Calculated properties

Compound; Symmetry; System; Theory; Remark; Result
a-InGaO (In:Ga = 3:1); -; "O atom (bonded to 3 In and 1 Ga; 2.51 Å from the defect) at interstitial H (charge -1; as H on metal; nearest metals Ga at 1.7 Å, In at 2.0 Å, Ga at 2.6 Å, In at 3.6 Å and Ga at 3.7 Å)"; r2SCAN meta-GGA; "such values missed their lab check; a learned potential made the glass; usually not the lowest form at this charge"; "C_Q(¹⁷O) 2.36 MHz; asymmetry parameter of the nuclear quadrupole interaction 0.88"
β-Si3N4; -; nearest-neighbor Hf_Si–Hf_Si pair, charge -1, spin 1/2, about C1 symmetry, nucleus: Si with 4 N at 1.67 to 1.77 Å, 3.07 Å from the atom with the most spin; r2SCAN on HSE06 geometries; the isotropic part lacks core polarization; "²⁹Si isotropic hyperfine coupling constant -21.0 MHz; ²⁹Si anisotropic hyperfine parameter b (with A∥ = a + 2b) -1.90 MHz"
a-InZnO (In:Zn = 5:1); -; "In atom (bonded to 6 O; 3.73 Å from the defect) at an O vacancy holding two H (charge 0; as two H on metals; the missing O was bonded to 3 In; nearest metals In at 1.8 Å, In at 2.3 Å, In at 2.4 Å, In at 3.1 Å and In at 3.3 Å)"; r2SCAN meta-GGA; "such values missed their lab check, which had only other elements; a learned potential made the glass"; "nuclear quadrupole interaction constant C_Q(¹¹⁵In) 134 MHz; asymmetry parameter of the nuclear quadrupole interaction 0.76"
thermal ALD of Pt on Pt(111) from Pt(MeCp)(CH3)3, then O2, then CH3OH; -; doses: 10 Pa for 2 s then 100 Pa for 10 s then 100 Pa for 10 s, with 5 s purges; a mean-field microkinetic model on r2SCAN+rVV10//rev-vdW-DF2 (worse than guessing on published processes); "this model missed its lab check; depends on steps whose barriers are unknown; the model has no sink for the precursor's carbon, so any that stays limits growth; no growth of Pt, with solid C favoured; that may be false, as this functional puts deposition too far uphill"; "net GPC (Pt, 100 °C) 0.0069 atoms/nm²; net GPC (Pt, 200 °C) 0.00 atoms/nm²"
O3 on hydroxyl-covered α-Al2O3 (1-102) with μ1-OH and bridging OH densities of 4.1 and 4.1 nm⁻², respectively; -; adsorbed without dissociation, 0.82/nm²; RPBE-D3//r2SCAN+rVV10; not checked against measurements; adsorption energy (negative if bound) -0.68 eV
rhombohedral perovskite AlLaO3; -; Ge_La defect, μ_i = μ_i(pure element) for every species; r2SCAN with HSE06 band edges; not checked against measurements; "defect formation energy E^f for a mid-gap Fermi level 7.81 eV; favoured charge state with the Fermi energy at the middle of the band gap -1 e"
MoS2; -; S recoil, 2H phase, Mo coordination 3, 150 atoms, 0 K, r2SCAN+rVV10 a and c, recoil ~3° from the direction of one bond, toward the neighbour, 3° from the nearest bond, polar angle 47° from c, impact parameter 0.1 Å relative to the Mo atom 2.4 Å ahead, one trajectory, recoil energy 24.8 eV; r2SCAN molecular dynamics; -; "excess potential energy over the defect-free crystal at t = 39.83 fs 9.24 eV; excess potential energy over the defect-free crystal at t = 58.65 fs 15.53 eV; excess potential energy over the defect-free crystal at t = 91.55 fs 17.73 eV; excess potential energy over the defect-free crystal at t = 132.01 fs 17.77 eV; excess potential energy over the defect-free crystal at t = 197.03 fs 16.34 eV; excess potential energy over the defect-free crystal at t = 298.85 fs 11.66 eV"
HfB2; P6/mmm; zirconium diffusion by exchange with a vacancy, substitutional on the Hf site, paired with V_Hf; PBEsol on r2SCAN geometries; "not checked against measurements; may not be converged with the cell's size"; solute–vacancy binding energy (positive = attractive) -0.01 eV
pristine monoclinic HfO2(001); -; reacted Si(OEt)4 (split into C6H15O3Si (on Hf and O) and C2H5O (on Hf)), surface coverage 0.95 nm⁻²; r2SCAN on r2SCAN+rVV10 geometries; "the surface is metastable, as it has a lower form; other products may be lower"; adsorption-induced vacuum level shift ΔE_vac (relative to the surface without adsorbate) -1.59 eV
solid In(C4H10NO)(tBu)2 (C4H10NO has SMILES CNCCC[O-]); -; molecular crystal, space group Pbcn, 8 formula units per primitive cell, hypothetical packing copied from the Ga analogue; rev-vdW-DF2; -; "density 1.382 g/cm^3; shortest unit-cell edge 9.859 Å; intermediate lattice parameter 15.986 Å; lattice constant along the longest cell axis 19.351 Å"
SiCl3OCH3 adsorbed on Si-terminated ZrSi2(021) (c < a < b); -; -; rev-vdW-DF2; an adsorbed state has a lower form, perhaps behind a barrier; "change in zero-point vibrational energy (ZPVE) upon adsorption 0.02 eV; net Bader charge of the adsorbate -0.06 e; adsorbate-induced work function change, one adsorbate per 0.92 nm² -0.28 eV; largest harmonic frequency of the adsorbed species 3030 cm-1"
bare anatase-phase TiO2 (101) substrate; -; "F atom (bonded to Si, and to Ti of the surface; one of 2 alike) of intact adsorbed SiF4, surface coverage 0.86 nm⁻²"; r2SCAN ΔSCF on r2SCAN+rVV10 geometries; "its lab check passed, but had no case like this; at best metastable, as a reacted form is lower"; BE(F 1s) relative to E_vac of the surface prior to adsorption (single-line experimental calibration) 691.34 eV
hexagonal La2O3; -; Ga_La defect; r2SCAN meta-GGA; -; "QTAIM charge of the Ga atom with the defect in the +2 charge state 1.89 e; QTAIM charge of the Ga atom with the defect in the 0 charge state 1.89 e; QTAIM charge of the Ga atom with the defect in the -2 charge state 0.70 e"
3C-SiC; F-43m; Cu on C's site, neutral, 3 unpaired electrons; HSE06 hybrid DFT; "its small supercell probably lowers the symmetry; from a small supercell, whose images affect the defect strongly"; "on-site IFC of Cu (softest axis) 17.4 eV/Å²; on-site IFC of Cu (intermediate axis) 17.5 eV/Å²; largest eigenvalue of the on-site force-constant matrix of Cu 17.5 eV/Å²"
antipolar orthorhombic (Pbca) HfO2 with Lu on 6.25% of the cation sites and compensating vacancies on 1.56% of the O sites; -; clamped to the polar phase's (111) plane at -2% biaxial strain, in its own lowest orientation, one quasi-random Hf30Lu2O63 cell; DFT (PBEsol); not checked against measurements; theoretical bandgap energy (counting any defect levels) 3.35 eV
amorphous oxide with a metal composition of In:Ga:Zn = 2:1:2; -; In atom (bonded to 5 O at 2.08 to 2.25 Å), quenched sample no. 6, free of defects; HSE06 on r2SCAN geometries; "such values missed their lab check, which had only other elements; a learned potential made the glass"; nuclear quadrupole interaction constant C_Q(¹¹⁵In) 131 MHz
one Si atom on free-standing monolayer 1H-MoS2 with two S vacancies, one in each face and as close as they can be; -; -; r2SCAN+rVV10; "bonds of the sheet break open; only between two bound sites, not for getting free; assumes that the spin changes freely"; zero-point-energy correction to the through-sheet barrier measured from the adsorption minimum -0.01 eV
O-modified Al(111) (10.9 O nm⁻² added to the bare surface); -; recoil ejection of O from the surface, individual trajectory of oxygen recoiling perpendicularly outward from 0.02 Å below the slab's highest atom, initial kinetic energy 10.81 eV, 3 O–Al bonds to the surface, 0 K, 0.83 nm² cell; r2SCAN molecular dynamics; -; "maximum restoring force F_max on O 5.93 eV/Å; upward displacement of the O atom at maximum force 0.89 Å; outgoing angle θ_out measured from the normal as the O gets clear of the surface 13 degrees; in-plane E_k of the O recoil as it escapes the surface 0.04 eV; kinetic energy E_k of the slab as the oxygen atom comes free of the surface 0.94 eV; largest displacement of any substrate atom when the oxygen atom breaks free of the surface 1.13 Å"
solution reaction H2O + ZrF3(OSi(OH)3) → Si(OH)4 + ZrF3(OH) (solvent: water); -; un-ionized molecules at 1 M in pure water, without explicit solvation; PBE0-D3(BJ)/SMD//B3LYP-D4; checked against only a few measurements; reaction free energy at 25 °C 3.8 kJ mol⁻¹
reaction Ni(PF3)4(g) + SiH3CH3(g) → NiSi(s) + 4 PF3(g) + H2(g) + CH4(g); -; -; ωB97M-V with measured sublimation enthalpies and rev-vdW-DF2's formation energy of the solid; this method missed its lab check; enthalpy change of the reaction at 298 K -0.33 eV
cubic diamond (C); -; nearest-neighbor O_C–Mg_C pair, charge -1, spin 1/2, about Cs symmetry, nucleus: C with 4 C at 1.50 to 1.56 Å, 1.5 Å from the atom with the most spin; HSE06 hybrid DFT; -; "isotropic ¹³C hyperfine coupling constant -22.5 MHz; b(¹³C) (where A∥ = a + 2b) -0.75 MHz; site spin magnetisation (Voronoi-cell integration) -0.008 electrons; N_s↑ − N_s↓ in the atom's PAW sphere -0.004 electrons; N_p↑ − N_p↓ in the atom's PAW sphere -0.017 electrons"
hydroxylated m-ZrO2(001) slab with 7.5 bridge-bonded OH per nm² of surface; -; "N atom (in C4H13HfN2O; bonded to 2 C and Hf; one of 2 alike) of the adsorbed product of the step O-Hf(NMe2)3* + H2O → O-Hf(NMe2)2(OH)* + HNMe2 (earlier: Hf(NMe2)4 binds at O-H and loses NMe2 as HNMe2), surface coverage 0.93 nm⁻²"; r2SCAN+rVV10; the product may have lower forms; "N-C bond length (min) 1.44 Å; largest bonded N–C distance 1.45 Å; N–Hf bond length 2.06 Å; height h above the top non-H atom of the adsorbate-free slab 2.6 Å"
β-Ga2O3; C2/m; nearest-neighbor Ti_Ga–Li_Ga pair, charge +2, spin 3/2, on the Ga site with 4 O at a mean 1.84 Å and the Ga site with 6 O at a mean 2.00 Å, about Cs symmetry, nucleus: Ti with 6 O at 1.88 to 2.13 Å, part of the defect, 3.65 Å from the atom with the most spin; HSE06 hybrid DFT; "not checked against measurements; the ground state is unsure; the sign means little, as η is near 1"; "quadrupole coupling constant eQV_zz/h for titanium-47 29.7 MHz; nuclear quadrupole coupling asymmetry η 0.98"
F/Rh(100); -; F areal density 1.7 nm⁻², minimum-energy site; r2SCAN+rVV10 on rescaled rev-vdW-DF2 geometries; the same calculation in rev-vdW-DF2 missed its lab check on pure metals; E_ads(F) with μ_F = E(HF, g) − ½ E(H2, g), negative if exothermic -0.39 eV
w-AlN; -; nearest-neighbor B_Al–B_Al pair, charge +1, spin 1/2, about C1 symmetry, nucleus: Al with 4 N at 1.87 to 1.94 Å, 1.94 Å from the atom with the most spin; PBEsol on HSE06 geometries; the isotropic part lacks core polarization; "²⁷Al isotropic hyperfine coupling constant -23.3 MHz; ²⁷Al anisotropic hyperfine constant b (A∥ = a + 2b) 0.69 MHz"
the gas-phase protolysis SiHCl3 + HBr → SiHBrCl2 + HCl; -; -; ωB97X-D3(BJ); -; "activation entropy ΔS‡ at 298 K and 1 bar for the singlet pathway from isolated reactants -133.1 J/(mol K); ZPE(TS) − ΣZPE(isolated reactants) for the singlet path -0.5 kJ mol⁻¹"
an O vacancy near the interface of amorphous HfO2 on amorphous Al2O3; -; 0.1 Å into the amorphous Al2O3 from interface 1; r2SCAN meta-GGA; "one site in one model; one charge is only metastable; the glass itself may hold the carrier; the defect moves or rebonds away from this site; a nearby site is lower; a lower state of another sort isn't counted; a lower structure may be missing; the same calculation in HSE06 missed its lab check"; Fermi level above the amorphous HfO2 VBM at which charge states +2 and +1 have equal formation energy 5.03 eV
SiO2(101) (α-cristobalite, 4.9 single silanols/nm²); -; band of the Si-O stretch of OH bonded to Hf and Si (one mode per cell) at the reacting site after the step O-HfBr3* + H2S → O-HfBr2(SH)* + HBr (earlier: HfBr4 binds at O-H and loses Br as HBr), simulation cell of 1.6 nm²; HSE06-D3(BJ); "not checked against measurements; the product may have lower forms"; surface-normal component of the infrared intensity per cell 64 km/mol
free-standing rutile (P42/mnm) SnO2(110) slab with 6 cation layers; -; 2×1 cell, bare faces, 1 zinc in place of tin and 1 oxygen vacancy per 43 Å² cell, dopants in the first cation layer from the surface; r2SCAN+rVV10; "not checked against measurements; the k-mesh can miss a band edge"; "ionisation potential of the dopant-side surface 7.00 eV; IE (face away from the dopants) 7.69 eV; EA (surface nearest the dopants) 5.80 eV; E_vac − E_CBM at the far surface 6.49 eV; theoretical bandgap energy (counting any surface states) 1.20 eV"
a single Pd adatom at an A step (with a square microfacet) of Re(0001); -; -; r2SCAN+rVV10; this method missed its lab check on metal adatoms; E_ads at the step foot (vs. free atom, negative = bound) -5.481 eV
In-vacancy defect near the interface of pseudomorphically strained In0.5Ga0.5As on InP(001); -; 2.2-Å depth into In0.5Ga0.5As relative to interface 1, bonded to 4 As atoms; HISS; "one site in one model; the defect moves or rebonds away from this site; not converged with the cell's size; a broken-symmetry spin state; the same calculation in HSE06 missed its lab check"; "effective electron correlation energy, U_eff, of the defect in charge state 0 -0.34 eV; effective electron correlation energy, U_eff, of the defect in charge state -1 0.03 eV"
a-Al2O3-coated a-InGaZnO4; -; "Al atom (bonded to 4 O at 1.74 to 1.85 Å; 3.2 Å from the defect's centre; 1.0 Å into the amorphous Al2O3 from the interface) at an O vacancy with added H (charge +3; 0.4 Å into the amorphous InGaZnO4 from the interface) in a stack"; HSE06 ΔSCF; "atoms' shifts narrowly missed their lab check; one small model of the interface; includes a wider rearrangement of the stack; an unsure alignment; atoms move off their sites; the passivant doesn't stay bonded at the defect; the frozen core made Al's shifts 12% off in test molecules"; ΔE_B(Al 2p) referenced to the average line position inside the a-Al2O3 layer without the defect 1.50 eV